Simulation summary

## amorphous InGaZnO₄ with a low mass density of 5.53 g cm⁻³, O atom (neighbours Ga at 1.81 Å (which has 4 O), Ga at 1.88 Å (4 O), In at 2.18 Å (4 O); 3.3 Å from the defect) at an O vacancy with one H 2.4 Å away (charge 0; as H on metal; the missing O was bonded to 2 In and 1 Zn; the metals nearest to the vacant site are In at 1.9 Å, In at 2.3 Å, Zn at 2.4 Å, In at 3.2 Å and Zn at 3.3 Å)
LAK on r2SCAN geometries results
remark: not checked against measurements; a learned potential made the glass; this form is never the stable one in HSE06
A_iso(¹⁷O): -58.2 MHz
smallest-magnitude principal value of the ¹⁷O hyperfine tensor: -51.5 MHz
intermediate-magnitude principal value of the ¹⁷O hyperfine tensor: -51.6 MHz
oxygen-17 principal hyperfine parameter A of largest magnitude: -71.4 MHz